aqueous [TiCl4(OH)(H2O)]²⁻, octahedral, doublet by ωB97M-V/SMD//B3LYP-D4 with no outer waters => lowest Wiberg bond order from Ti to Cl 0.43, highest Wiberg bond order from Ti to Cl 0.56, Wiberg bond order from Ti to hydroxide 0.83, Wiberg bond order from Ti to water 0.23